Calculated properties

Q: What does ωB97M-V//ωB97X-D3(BJ) give for gaseous C4H5O2 (SMILES O=C1[CH]CCO1) (remark: not checked against measurements)?
A: The adiabatic ionisation potential (AIP) for forming the rearranged cation is 8.38 eV.

Q: What does PBE0-D3(BJ)//ωB97X-D3(BJ) give for gaseous IrBr2 (name: iridium dibromide) (remark: not checked against measurements; a ground state's spin is unsure)?
A: The first adiabatic ionization energy is 9.44 eV.

Task: estimate the ωB97M-V//ωB97X-D3(BJ) result for gaseous BH2(OMe2) (name: (dimethyl ether)dihydridoboron) (remark: not checked against measurements).
Answer: first adiabatic ionization energy 4.89 eV

Q: What does PBE0-D3(BJ)//ωB97X-D3(BJ) give for gaseous CBr2I (name: dibromoiodomethyl radical)?
A: The first adiabatic ionization energy is 7.69 eV.

Q: What does B2GP-PLYP-D3(BJ)//ωB97X-D3(BJ) give for gaseous CrOCl4 (name: tetrachlorooxochromium) (remark: not checked against measurements; the double hybrid and the other functionals disagree; spin-contaminated)?
A: The adiabatic ionisation potential (AIP) for forming the rearranged cation is 10.32 eV.

Q: What does ωB97M-V//ωB97X-D3(BJ) give for gaseous SiFBrI (name: bromofluoroiodosilyl radical)?
A: The first adiabatic ionization energy is 7.67 eV.

Task: estimate the r2SCAN-D4//ωB97X-D3(BJ) result for gaseous SbOBr2 (name: dibromooxoantimony) (remark: not checked against measurements).
Answer: adiabatic ionisation potential (AIP) for forming the rearranged cation 8.87 eV, EA_vert 3.57 eV, electron affinity (adiabatic) 4.03 eV and VDE of the anion 4.17 eV

Q: What does r2SCAN-D4//ωB97X-D3(BJ) give for gaseous RuEt(CO) (name: carbonyl(ethyl)ruthenium) (remark: not checked against measurements; a ground state's spin is unsure)?
A: The adiabatic ionisation potential (AIP) for forming the rearranged cation is 6.94 eV, the electron affinity (adiabatic) is 0.94 eV and the VDE of the anion is 0.93 eV.

Q: What does r2SCAN-D4//ωB97X-D3(BJ) give for gaseous BH2(iPr) (name: isopropylborane)?
A: The first adiabatic ionization energy is 9.17 eV.

Task: estimate the CCSD(T)//ωB97X-D3(BJ) result for gaseous EtPO3H2 (name: ethylphosphonic acid) (remark: not checked against measurements).
Answer: first adiabatic ionization energy 10.19 eV

Q: What does CCSD(T)//ωB97X-D3(BJ) give for gaseous CoH(CO) (name: carbonylhydridocobalt) (remark: not checked against measurements; a ground state's spin is unsure)?
A: The first adiabatic ionization energy is 8.27 eV.

Q: What does PBE0-D3(BJ)//ωB97X-D3(BJ) give for gaseous FeCl2(CO)2 (name: dicarbonyldichloroiron) (remark: not checked against measurements; a ground state's spin is unsure)?
A: The first adiabatic ionization energy is 8.97 eV.